Simulation summary

Within Meep, on r²SCAN with the gap of HSE06, monoclinic NbAlO4 is found to have a wire-grid polarizer extinction ratio at 193 nm of 34.7 dB and an optical transmission through the wire-grid polarizer (WGP) at 193 nm of 19 %.

Ga2Zn2SrN4 (P4/m, #83) was studied in Meep, on r²SCAN with the gap of HSE06, where its wire-grid polarizer extinction ratio at 193 nm equals 37.0 dB and its optical transmission through the wire-grid polarizer (WGP) at 193 nm equals 22 %.

Within Meep, on r²SCAN with the gap of G₀W₀@r²SCAN, CaAl2C2 (P-3m1) (gap: G0W0, wavelength: 193, period: 100, width: 30, height: 150) is found to have a wire-grid polarizer extinction ratio at 193 nm of 36.0 dB and an optical transmission through the wire-grid polarizer (WGP) at 193 nm of 22 %.

Within Meep, on r²SCAN with the gap of HSE06, NbTiGdO6 (Pna2_1, #33) is found to have a wire-grid polarizer extinction ratio at 193 nm of 33.4 dB and an optical transmission through the wire-grid polarizer (WGP) at 193 nm of 25 %.

GaAl3N4 (Cm) was studied in Meep, on r²SCAN with the gap of HSE06, where its wire-grid polarizer extinction ratio at 193 nm equals 7.2 dB and its optical transmission through the wire-grid polarizer (WGP) at 193 nm equals 56 %.

Within Meep, on r²SCAN with the gap of HSE06, AgTl2ICl2 (Cmmm, #65) is found to have a wire-grid polarizer extinction ratio at 193 nm of 23.6 dB and an optical transmission through the wire-grid polarizer (WGP) at 193 nm of 28 %.

Within Meep, on r²SCAN with the gap of HSE06, KPt2Se3 (R-3m) is found to have a wire-grid polarizer extinction ratio at 193 nm of 31.0 dB and an optical transmission through the wire-grid polarizer (WGP) at 193 nm of 27 %.

NbTaTi2Al2O12 (Pma2, #28) was studied in Meep, on r²SCAN with the gap of HSE06, where its wire-grid polarizer extinction ratio at 193 nm equals 43.5 dB and its optical transmission through the wire-grid polarizer (WGP) at 193 nm equals 27 %.

Within Meep, on r²SCAN+rVV10 with the gap of G₀W₀@r²SCAN, Ag3PS4 (Pmn2_1, #31) (gap: G0W0, wavelength: 193, period: 100, width: 30, height: 150) is found to have a wire-grid polarizer extinction ratio at 193 nm of 37.7 dB and an optical transmission through the wire-grid polarizer (WGP) at 193 nm of 26 %.

Within Meep, on r²SCAN+rVV10 with the gap of HSE06, Ba3Se4 (C2/m) is found to have a wire-grid polarizer extinction ratio at 193 nm of 34.4 dB and an optical transmission through the wire-grid polarizer (WGP) at 193 nm of 22 %.

RuCoSi2 (P2_1, #4) (gap: HSE06, wavelength: 193, period: 100, width: 30, height: 150) was studied in Meep, on r²SCAN with the gap of HSE06, where its wire-grid polarizer extinction ratio at 193 nm equals 29.1 dB and its optical transmission through the wire-grid polarizer (WGP) at 193 nm equals 29 %.

Within Meep, on r²SCAN+rVV10 with the gap of HSE06, Zn4BiSb7O16 (P1, #1) is found to have a wire-grid polarizer extinction ratio at 193 nm of 32.4 dB and an optical transmission through the wire-grid polarizer (WGP) at 193 nm of 29 %.

Within Meep, on r²SCAN+rVV10 with the gap of HSE06, As2O2S (P2_1/c, #14) is found to have a wire-grid polarizer extinction ratio at 193 nm of 36.8 dB and an optical transmission through the wire-grid polarizer (WGP) at 193 nm of 27 %.

Within Meep, on r²SCAN with the gap of HSE06, CaBiO2Cl (Pnma) is found to have a wire-grid polarizer extinction ratio at 193 nm of 26.9 dB and an optical transmission through the wire-grid polarizer (WGP) at 193 nm of 29 %.

Zn4Ca3ON4 (R-3m, #166) was studied in Meep, on r²SCAN with the gap of HSE06, where its wire-grid polarizer extinction ratio at 193 nm equals 41.7 dB and its optical transmission through the wire-grid polarizer (WGP) at 193 nm equals 26 %.

Within Meep, on r²SCAN with the gap of HSE06, La2BaSe2F4 (I4/mmm, #139) is found to have a wire-grid polarizer extinction ratio at 193 nm of 30.1 dB and an optical transmission through the wire-grid polarizer (WGP) at 193 nm of 27 %.

Within Meep, on r²SCAN with the gap of HSE06, SrYNiH5 (P21/m) is found to have a wire-grid polarizer extinction ratio at 193 nm of 33.0 dB and an optical transmission through the wire-grid polarizer (WGP) at 193 nm of 28 %.

Within Meep, on r²SCAN with the gap of HSE06, columbite-type V2ZnO6 is found to have a wire-grid polarizer extinction ratio at 193 nm of 29.1 dB and an optical transmission through the wire-grid polarizer (WGP) at 193 nm of 28 %.

1T-SnS2 was studied in Meep, on r²SCAN with the gap of HSE06, where its wire-grid polarizer extinction ratio at 193 nm equals 30.5 dB and its optical transmission through the wire-grid polarizer (WGP) at 193 nm equals 26 %.

NiLaSrH5 (P2_1/m, #11) (gap: HSE06, wavelength: 193, period: 100, width: 30, height: 150) was studied in an index that was given by hand (remark: with an index that was given by hand), where its wire-grid polarizer extinction ratio at 193 nm equals 44.0 dB, its optical transmission through the wire-grid polarizer (WGP) at 193 nm equals 27 %, its film refractive index at 193 nm equals 2.25 and its 193 nm k value of the film equals 1.24.

Within Meep, on r²SCAN with the gap of HSE06, Ba2La2TiNb2O12 (R-3) is found to have a wire-grid polarizer extinction ratio at 193 nm of 34.6 dB and an optical transmission through the wire-grid polarizer (WGP) at 193 nm of 19 %.

LiNbO3-type TiZnO3 (R3c, #161) was studied in Meep, on r²SCAN with the gap of HSE06, where its wire-grid polarizer extinction ratio at 193 nm equals 40.6 dB and its optical transmission through the wire-grid polarizer (WGP) at 193 nm equals 28 %.

pyrite-type NiS2 was studied in Meep, on r²SCAN with the gap of HSE06, where its wire-grid polarizer extinction ratio at 193 nm equals 39.2 dB and its optical transmission through the wire-grid polarizer (WGP) at 193 nm equals 26 %.

Li3Se4 (C2, #5) was studied in Meep, on r²SCAN+rVV10 with the gap of HSE06, where its wire-grid polarizer extinction ratio at 193 nm equals 32.6 dB and its optical transmission through the wire-grid polarizer (WGP) at 193 nm equals 30 %.